r2SCAN meta-GGA predicts that substitutionally C-doped InAlP₂ (P-4m2, 1.56% of P sites, 3.4×10²⁰ cm⁻³) (ordered alloy phase, periodic dopants in the neutral charge state, undoped r2SCAN lattice vectors, spin-orbit effects omitted) (remark: not checked against measurements) has a number of free holes per dopant of 1.